DFT results

freestanding (111)-oriented Hf0.5Zr0.5O2 thin film 5 cation layers thick, cut from the ferroelectric orthorhombic Pca2_1 phase, polar axis c, Hf and Zr in alternate planes, with 4 HF taken up on each face per 45 Å² cell
functional: r²SCAN on r²SCAN+rVV10 geometries
remark: not checked against measurements; some molecules are loosely bound and turn easily; sensitive to the arrangement of H
vacuum level on the side the polarization points toward minus that on the opposite side: -3.24 eV

freestanding (001)-oriented ZrO2 thin film 4 cation layers thick, cut from the ferroelectric orthorhombic Pca2_1 phase, polar axis c, with 1 × (OH⁻ added on the positive face and H⁺ added on the negative face) per 27 Å² cell
functional: HSE06 on r²SCAN+rVV10 geometries
remark: not checked against measurements; sensitive to the arrangement of H
vacuum level on the side the polarization points toward minus that on the opposite side: -0.06 eV

freestanding (001)-oriented HfO2 thin film 6 cation layers thick, cut from the ferroelectric orthorhombic Pca2_1 phase, polar axis c, with 2 × (O replaced by NH) on each face per 26 Å² cell, faces named by its polarization as cut
functional: PBEsol on r²SCAN+rVV10 geometries
remark: not checked against measurements; the film left that phase as it relaxed, and what it became depends on the search; sensitive to the arrangement of H
vacuum level on the side the polarization points toward minus that on the opposite side: 0.00 eV